First-principles data

* Y5Te4Se (I4/mmm): r2SCAN+rVV10 width of hyperbolic range 0.73 eV, mean interband ε2 from 800 to 2500 nm 15
* Nb5VMo6 (Immm): r²SCAN width of hyperbolic range 0.00 eV, mean interband ε2 from 800 to 2500 nm 35
* SrRhPdGa2 (I-4m2): r²SCAN width of hyperbolic range 0.00 eV, mean interband ε2 from 800 to 2500 nm 27
* Nb2Co3Ge (P6_3/mmc): r²SCAN width of hyperbolic range 0.00 eV, mean interband ε2 from 800 to 2500 nm 50
* SrCu3Ge2 (C2/m): r²SCAN width of hyperbolic range 0.00 eV, mean interband ε2 from 800 to 2500 nm 26
* Eu2Rh5B4 (Fmmm): r²SCAN width of hyperbolic range 0.00 eV, mean interband ε2 from 800 to 2500 nm 28
* La3ZnAl2 (P-3m1): r²SCAN width of hyperbolic range 0.00 eV, mean interband ε2 from 800 to 2500 nm 32
* YAuAl3 (I4mm): r²SCAN width of hyperbolic range 0.00 eV, mean interband ε2 from 800 to 2500 nm 35
* Zn2Ga9Al (P4/mmm): r²SCAN width of hyperbolic range 0.00 eV, mean interband ε2 from 800 to 2500 nm 48
* Ca5Ag2Sn (I4/mcm): r²SCAN width of hyperbolic range 0.00 eV, mean interband ε2 from 800 to 2500 nm 33
* Sr3Zn8In3 (Immm): r²SCAN width of hyperbolic range 0.00 eV, mean interband ε2 from 800 to 2500 nm 51
* LaYInGa (P4mm): r²SCAN width of hyperbolic range 0.00 eV, mean interband ε2 from 800 to 2500 nm 36